{"compound": "Fe2TeSeS2", "space_group": "Pm", "system": "+2% biaxial strain in the (100) plane", "method": "PBEsol", "cell volume per atom [Å3/atom]": 16}
{"compound": "Ni3Ru3Ge2Si2", "space_group": "Cm", "system": "-1% biaxial strain in the (010) plane", "method": "HSE06", "computed bandgap energy [eV]": 0.0}
{"compound": "Ta2B", "space_group": "I4/mcm", "system": "-1.5% uniaxial strain along [100]", "method": "r2SCAN", "lattice constant c [Å]": 4.894, "ρ [g cm⁻³]": 15.29, "average distance from each atom to its closest neighbor [Å]": 2.455, "distance from tantalum to the closest atom in its first coordination shell [Å]": 2.459, "distance from Ta to its farthest first-shell neighbor [Å]": 3.122, "mean transverse normal strain [%]": 0.313, "expt.": "unstrained Ta2B (CuAl2 type, I4/mcm): a = 5.778, c = 4.864 Å (X-ray diffraction); unstrained Ta2B (tetragonal, I4/mcm): density = 15.21 g/cm³ (theoretical density from lattice)"}
{"compound": "C9H3I2NO2S", "space_group": "C2/c", "method": "rVV10", "B0 [GPa]": 12}
{"compound": "Al5Pt2Ta", "space_group": "I4/mmm", "method": "PBEsol", "stiffness matrix element C33 [GPa]": 183.1, "stiffness matrix element C44 [GPa]": 86.87, "ν_VRH": 0.283, "longitudinal sound velocity vl (polycrystalline) [km s⁻¹]": 5.099, "transverse sound velocity vt of the polycrystalline aggregate [km s⁻¹]": 2.804, "Debye temperature derived from elastic moduli [K]": 375.8}
{"compound": "Rb2K2AgAuP2", "space_group": "Pm", "system": "-0.75% biaxial strain in the (010) plane", "method": "r2SCAN", "cell volume per atom [Å3/atom]": 29}
{"compound": "NbTaLa2O8", "space_group": "C2", "method": "SCAN", "electron band mass [mₑ]": 2.86}
{"compound": "Ta2HfC", "space_group": "Cmmm", "system": "+2% uniaxial strain along [100]", "method": "PET-MAD-S 1.6 (machine-learned potential)", "strain energy per atom [meV atom⁻¹]": 4.889, "σ_uniaxial (tensile > 0) [GPa]": 4.899}